| Formula | Symmetry | System | Functional | Remark | Result |
|---|---|---|---|---|---|
| La2IrRhP2O2 | P-4m2 | neutral O vacancy (site 2 of 2), 32-atom cell | r²SCAN | - | mean outward shift of the defect site's first shell of neighbours 0.161 Å; largest shift of a host atom 0.170 Å |
| Nb2CSe2 | R-3m, no. 166 | two-dimensional (2D) nanosheet, 2 layers | HSE12s | doubtful: the differences between the cells may be largely numerical noise or rounding | work function 5.2 eV |
| La2Ir4Ge3Si | C222, no. 21 | Zn_Ge (4-fold site), 1 in 9 | r²SCAN | - | density of states within about 0.4 eV of the Fermi level 0.509 states/eV per atom |
| LaCoC | P4_2/mmc, no. 131 | neutral C_i, 24-atom cell | r²SCAN | - | largest shift of a host atom 0.587 Å |
| AgHg2BSe4 | I-4 | - | PET-MAD-S 1.6 (machine-learned potential) | - | shear modulus (Hill average) 19.71 GPa; Young's modulus (Hill average) 53.21 GPa; elastic constant C11 78.32 GPa; elastic constant C12 49.91 GPa; elastic constant C13 49.98 GPa; elastic constant C33 76.35 GPa |
| ZrTi3C2Se2 | P3m1 | - | LDA | doubtful: it includes the strain energy of another functional's geometry | formation energy -1.2 eV/atom |
| Ru5CoAl6 | P4/mmm, no. 123 | - | HISS | - | density of states within about 0.4 eV of the Fermi level 0.423 states/eV per atom |
| tantalum dioxyfluoride | Imma, no. 74 | - | SevenNet-0 (machine-learned potential) | - | volume 16 Å³/atom |
| CdHg2S2Se | Cmc2_1, no. 36 | - | Stillinger-Weber (force field) | without LO-TO splitting | highest zone-center phonon frequency 354 cm-1 |
| ordered In0.6Ga0.4N | Imm2, no. 44 | neutral V_Ga, 30-atom cell | HISS | - | computed widest gap near the Fermi level 1.994 eV; computed gap between filled and empty levels 1.994 eV; net spin moment of the cell 3 μB; largest spin moment on one atom 0.777 μB |
| HfNb5Pd4Al6 | Amm2, no. 38 | - | r²SCAN | - | density of states within about 0.4 eV of the Fermi level 0.534 states/eV per atom; energy of mixing from Hf3Pd2Al3 and Nb3Pd2Al3 in the P-62m structure 5.587 meV/atom |
| TiVO3 | P21/m | - | PBEsol+DMFT | - | computed band gap 0.0 eV |
| TaNi4Cu | F-43m, no. 216 | Fe_Ni, 1 in 16 | r²SCAN+rVV10 | doubtful: it includes the strain energy of another functional's geometry | substitution energy 0.6 eV |
| La2Y2O | P4/mmm, no. 123 | Gd_Y (14-fold site), 1 in 12 | GGA-PBEsol | - | lattice constant a 5.232 Å; lattice constant c 4.644 Å; mean distance from the doped site to its 2 nearest neighbours 2.357 Å; change in volume per atom 0.031 % |
| nickel orthovanadate | Cmce, no. 64 | Au_Ni (site 2 of 2), 1 in 6 | optB88-vdW | doubtful: the moment doesn't fit the electron count, so bands are partly filled on this k-mesh | computed gap between filled and empty levels 0.000 eV |
| TaNiSi(11-20) slab | R-3m, no. 166 | 7.7 Å film | HSE | - | work function 4.4 eV |